Task: estimate the r2SCAN+rVV10 result for the etch step (*O)2SiF2 + HF(g) + H2O(g) → (*O)SiF3 + *OH + H2O(g) (HF breaking the Si-O back bond, with H2O as the proton's relay; once the site has reacted with 1 HF) on amorphous SiO₂ terminated with free OH groups at 1.4 per nm² (at the Si that starts bonded to F at 1.58, F at 1.58, O at 1.59 and O at 1.60 Å, whose 1.60 Å bond breaks, 1.45 nm² cell) (remark: one patch of a glass that a learned potential made; one site of one small amorphous model; the saddle covers only a later part of the step; the saddle may be that of another motion; the surface is metastable, as it has a lower form).
Answer: change in zero-point energy from the adsorbed reactant to the transition state -0.01 eV and zero-point vibrational energy (ZPVE) contribution to the transition state energy relative to isolated reactants 0.15 eV